Calculations on diffusion of the pair of substitutional S and a vacancy on Si sites along the (011) twin boundary in C54 TiSi2 (with a the shortest axis and c the longest) with DFT (r2SCAN) (remark: not checked against measurements) yield a segregation energy relative to the same defect in bulk TiSi2 (negative = favourable) of -0.61 eV.